Calculated properties

lanthanum on hafnium's site in a stack of monoclinic HfO2(001) sandwiched between TaC(001) electrodes, 8.4 Å from the electrode's outer plane at interface 1, in the monoclinic HfO2, at a site bonded to 7 O, 7.5×10¹³ per cm² | hybrid DFT (HSE06) (remark: one site in one model) | charge state at the electrode Fermi level: -1 e | change in the electrode's Bader electron count caused by the defect: -0.36 | nearest-neighbour distance of the La atom (La–O): 2.23 Å | Q_Bader(La): 2.19 e
interstitial H in a stack with an a-HfO2 dielectric and Pt(111) top and bottom electrodes, 8.9 Å from the electrode's outer plane at interface 1, in the amorphous HfO2, 9.9×10¹³ per cm² | DFT (r2SCAN) (remark: one site in one model; the charge is unsure) | charge state at the electrode Fermi level: 1 e
O vacancy in an Mo(110)/amorphous SiO2/Mo(110) stack with 1.8 more O per nm², 8.1 Å from the electrode's outer plane at interface 1, in the amorphous SiO2, at a site bonded to 2 Si, 8.9×10¹³ per cm² | LAK (remark: one site in one model) | charge state at the electrode Fermi level: 0.00 e | change in the electrode's Bader electron count caused by the defect: 0.02
Al on Zr's site in a stack of orthorhombic Hf0.5Zr0.5O2 between W(001) electrodes with 6.0 more O per nm², 8.1 Å from the electrode's outer plane at interface 1, in the orthorhombic Hf0.5Zr0.5O2, at a site bonded to 7 O, 7.5×10¹³ per cm² | LAK (remark: one site in one model) | charge state at the electrode Fermi level: -1 e | change in the electrode's Bader electron count caused by the defect: -0.38 | Q_Bader(Al): 2.60 e
substitutional La_Al in the a-Al2O3-based stack between TiN(001) electrodes, O excess 5.2 nm⁻², 8.9 Å from the electrode's outer plane at interface 2, in the amorphous Al2O3, at a site bonded to 4 O, 8.6×10¹³ per cm² | hybrid DFT (HSE06) (remark: one site in one model; includes another atom's leaving its site) | charge state at the electrode Fermi level: 0.00 e | change in the electrode's Bader electron count caused by the defect: 0.06 | nearest-neighbour distance of the La atom (La–O): 2.19 Å | Q_Bader(La): 2.18 e
V_O in an m-HfO2(010) stack with W(110) electrodes on both sides and 5.6 excess O/nm², 4.6 Å from the electrode's outer plane at interface 2, in the monoclinic HfO2, at a site bonded to 3 Hf, 9.4×10¹³ per cm² | hybrid DFT (HSE06) (remark: one site in one model) | charge state at the electrode Fermi level: 1 e | change in the electrode's Bader electron count caused by the defect: 0.41 | shortest Hf···Hf distance across the vacancy site: 3.47 Å
N on O's site in a stack of monoclinic ZrO2(010) between TiN(001) electrodes with 5.5 more O per nm², 10.0 Å from the electrode's outer plane at interface 1, in the monoclinic ZrO2, at a site bonded to 3 Zr, 9.2×10¹³ per cm² | LAK (remark: one site in one model) | charge state at the electrode Fermi level: -1 e | change in the electrode's Bader electron count caused by the defect: -0.35 | Q_Bader(N): -1.64 e
O vacancy in an Ru(0001)/amorphous SiO2/Ru(0001) stack with 1.1 more O per nm², 8.3 Å from the electrode's outer plane at interface 1, in the amorphous SiO2, at a site bonded to 2 Si, 10.5×10¹³ per cm² | hybrid DFT (HSE06) (remark: one site in one model; run without spin) | charge state at the electrode Fermi level: 0.00 e | change in the electrode's Bader electron count caused by the defect: 0.00 | shortest Si···Si distance across the vacancy site: 2.35 Å
O vacancy in a TiN(001)/amorphous Ta2O5/TiN(001) stack, 7.4 Å from the electrode's outer plane at interface 1, in the amorphous Ta2O5, at a site bonded to 2 Ta, 8.6×10¹³ per cm² | hybrid DFT (HSE06) (remark: one site in one model) | charge state at the electrode Fermi level: 0.00 e | change in the electrode's Bader electron count caused by the defect: -0.02 | shortest Ta···Ta distance across the vacancy site: 4.05 Å
Cl on O's site in a stack of orthorhombic Hf0.5Zr0.5O2 between TiN(111) electrodes with 5.6 more O per nm², 7.3 Å from the electrode's outer plane at interface 1, in the orthorhombic Hf0.5Zr0.5O2, at a site bonded to 2 Hf + 1 Zr, 6.3×10¹³ per cm² | hybrid DFT (HSE06) (remark: one site in one model; includes a false magnetism of the electrode) | charge state at the electrode Fermi level: -1 e | change in the electrode's Bader electron count caused by the defect: -0.46 | nearest-neighbour distance of the Cl atom (Cl–Hf): 2.41 Å | Q_Bader(Cl): -0.69 e
Al-for-Hf substitution in a monoclinic HfO2(010) stack with TiN(001) electrodes on both sides, 8.5 Å from the electrode's outer plane at interface 1, in the monoclinic HfO2, at a site bonded to 7 O, 9.4×10¹³ per cm² | LAK (remark: one site in one model) | charge state at the electrode Fermi level: -1 e | change in the electrode's Bader electron count caused by the defect: -0.47 | Q_Bader(Al): 2.60 e
vacancy on an O site in a stack of m-HfO2(001) with TaN(001) electrodes on both sides, 8.9 Å from the electrode's outer plane at interface 2, in the monoclinic HfO2, at a site bonded to 3 Hf, 7.5×10¹³ per cm² | LAK (remark: one site in one model) | charge state at the electrode Fermi level: 0.00 e
N in place of O in a stack of (010) monoclinic HfO2 between (110) Mo electrodes, 9.7 Å from the electrode's outer plane at interface 1, in the monoclinic HfO2, at a site bonded to 3 Hf, 9.4×10¹³ per cm² | LAK (remark: one site in one model) | charge state at the electrode Fermi level: -1 e | change in the electrode's Bader electron count caused by the defect: -0.25 | Q_Bader(N): -1.72 e
La on Hf's site in a stack of amorphous HfO2 and amorphous SiO2 between TiN(001) electrodes with 1.7 more O per nm², 11.2 Å from the electrode's outer plane at interface 2 (with the amorphous SiO2) and 0.3 Å from the boundary between the oxides, in the amorphous HfO2, at a site bonded to 6 O, 8.6×10¹³ per cm² | LAK (remark: one site in one model; the charge is unsure) | charge state at the electrode Fermi level: -1 e
N_O substitutional defect in an Ru(0001)/amorphous Al2O3/Ru(0001) metal-insulator-metal stack, 8.4 Å from the electrode's outer plane at interface 1, in the amorphous Al2O3, at a site bonded to 3 Al, 10.5×10¹³ per cm² | LAK (remark: one site in one model) | charge state at the electrode Fermi level: -1 e | change in the electrode's Bader electron count caused by the defect: -0.47 | Q_Bader(N): -2.47 e
H on O's site in a stack of amorphous Al2O3 between Mo(110) electrodes with 6.2 more O per nm², 9.1 Å from the electrode's outer plane at interface 1, in the amorphous Al2O3, at a site bonded to 3 Al, 8.9×10¹³ per cm² | DFT (r2SCAN) (remark: one site in one model) | charge state at the electrode Fermi level: 1 e | change in the electrode's Bader electron count caused by the defect: 0.46 | Q_Bader(H): -0.79 e | nearest-neighbour distance of the H atom (H–Al): 1.63 Å